First-principles data

Formula & Symmetry & System & Method & Calculated electronic band gap [eV] \\
\hline
monoclinic LiO$_{8}$ & C2, #5 & -2.4% biaxial strain in the (001) plane, other dimensions held & HSE06 & 0.00 \\
orthorhombic Ba$_{2}$As$_{2}$O$_{7}$ & Imma, #74 & - & WC & 0.25 \\